Calculated properties

With DD-RSH-CAM, we obtain for LiNO2 [Imm2] a calculated band gap of 6.7 eV.
With DFT (PBEsol), we obtain for Na2TlBiI6 [R3] a bulk modulus K of 14 GPa.
Calculations on MgTe [Fm-3m] (+1.5% biaxial strain in the (001) plane, other dimensions held) with DFT (PBEsol) yield a strain energy Es of 3.809 meV per atom and an average in-plane stress (tensile positive) of 1.703 GPa.
With r2SCAN meta-GGA, we obtain for orthorhombic Ca₂BiSb₂ [Immm] (-2.4% (100) biaxial strain) a lowest ω_opt(Γ) (< 0 if imaginary) of 53.25 1/cm.
With r2SCAN meta-GGA, we obtain for trigonal RbZnInBr₆ [P312] (remark: without LO-TO splitting) a highest phonon wavenumber at q = 0 (without LO–TO splitting) of 195 1/cm.
With HSE06 hybrid DFT, we obtain for trigonal Mn₈SeTe₇ [P3m1] (remark: not the ground state) a lowest ω_opt(Γ) (< 0 if imaginary) of 16.74 1/cm.
Calculations on CaGa2Si2 [P-3m1] with HSE06 hybrid DFT yield a ΔHf of -0.2 eV per atom.
With DFT (PBEsol), we obtain for cubic ZrPd₂Ga [Fm3̄m] a V/N of 16 Å^3/atom.
Calculations on PtTeO3 [P21/m] with rVV10 yield a bulk modulus K of 44 GPa.
With HSE06 hybrid DFT, we obtain for tetragonal CaHfZrIr₂ [I4̄m2] a calculated band gap of 0.0 eV.
Calculations on tetragonal cadmium diarsenide [I4₁22] with PBEsol+D3 yield a calculated band gap of 0.1 eV. In experiments on it, the band gap is 1.0 eV (tetragonal).
Calculations on tetragonal AuAlS₂ [I4̄2d] with PET-OMAD-S (machine-learned potential) yield a lowest ω_opt(Γ) (< 0 if imaginary) of -41.08 1/cm.
Calculations on monoclinic Fr₂Tl₂I₃Br [Pm] with HSE06 hybrid DFT (remark: without LO-TO splitting) yield a highest phonon wavenumber at q = 0 (without LO–TO splitting) of 69 1/cm.
With DFT (PBEsol), we obtain for half-Heusler yttrium platinum antimonide (uniaxial strain ε = -1.5% along [111]) a strain energy Es of 2.574 meV per atom and an axial stress under uniaxial loading (tensile positive) of -2.185 GPa.
Calculations on monoclinic BAl₃P₃As [Pm] with DFT (PBEsol) yield a mh* (harmonic average over directions) of 0.360 m_e, a Voigt–Reuss–Hill shear modulus of 51.63 GPa, a VRH Young's modulus of 130.5 GPa, a VRH Poisson's ratio of 0.264 and an empirically predicted hardness HV of 7.796 GPa.
With DFT (PBEsol), we obtain for CsLi2As [Pmmn] a ΘD (elastic) of 204.2 K.
Calculations on tetragonal BeLiVO₄ [I4̄] with HSE06 hybrid DFT yield a calculated band gap of 5.3 eV.
With EAM (force field), we obtain for Ta4Au [Fmmm] (-3% biaxial strain in the (010) plane, other dimensions held) (remark: doubtful: it relaxed to a cell whose proportions differ from the given one's by over 8%; without LO-TO splitting) a highest phonon wavenumber at q = 0 (without LO–TO splitting) of 186 1/cm.
Calculations on monoclinic Pd₂Te₂SeS [Pm] with r2SCAN meta-GGA yield a DOS near EF (about ±0.2 eV) of 0.416 states/eV per atom, a polarization-averaged intraband plasma energy of 4.063 eV and a bulk resistivity × MFP, directional mean of 18.25 10⁻¹⁶ Ω m².
With PBEsol+DMFT, we obtain for monoclinic vanadium tetraphosphide [C2/c] (-1.6% (100) biaxial strain) a largest long-lived d-shell local moment in the paramagnetic state of 0.489 μ_B, a largest unscreened (instantaneous) d-shell local moment of 1.927 μ_B and a quasiparticle mass enhancement of 1.487.
With WC, we obtain for Ca2MgPAs [Cmc21] (+1.6% biaxial strain in the (010) plane) a calculated direct gap Eg,dir of 1.473 eV.
Calculations on trigonal SnGe₄C [P3m1] with DFT (PBEsol) yield a ΔHf of 0.5 eV per atom.
Calculations on monoclinic Ta₂V₄N₃ [C2/m] with r2SCAN meta-GGA yield a DOS near EF (about ±0.4 eV) of 0.563 states/eV per atom, a highest phonon frequency at q = 0 for the cell used in the calculation of 711.8 1/cm and a mixing enthalpy with respect to P3̄1m Ta₂N and P3̄1m V₂N of 44.55 meV per atom.
With PET-OMAD-S (machine-learned potential), we obtain for Ag3Cu [Pmm2] a ΔHf of 0.1 eV per atom.
Calculations on tetragonal BeZnS₂ [P4̄m2] with PET-OMat-S (machine-learned potential) yield a V/N of 17 Å^3/atom.
With r2SCAN meta-GGA, we obtain for In3AlP2As2 [P3m1] (-1.5% uniaxial strain along [1-100]) (remark: without LO-TO splitting) a highest phonon wavenumber at q = 0 (without LO–TO splitting) of 378 1/cm.
Calculations on NaBC [P63/mmc] (+3% biaxial strain in the (0001) plane, other dimensions held) with DFT-LDA yield a static dielectric constant κ of 12.
With r2SCAN+D4, we obtain for Rb2MgH4 [I4/mmm] (on the lattice of Cs2MgH4) a calculated direct gap Eg,dir of 3.897 eV.
Calculations on rhombohedral Ga₂B₂As₃Sb [R3m] with HSEsol yield a calculated band gap of 0.8 eV.
Calculations on tetragonal Ca₂SnSiAs₄ [I4̄] with DFT (PBEsol) yield an electron band mass of 0.53 m_e.
With SCAN, we obtain for rhombohedral Ta₂TiWC₃ [R3m] (remark: doubtful: it includes the strain energy of another functional's geometry) a ΔHf of -0.5 eV per atom.
With DFT (PBEsol), we obtain for MgTlO6I [P312] (at 16 GPa) (remark: without LO-TO splitting) a highest phonon wavenumber at q = 0 (without LO–TO splitting) of 759 1/cm.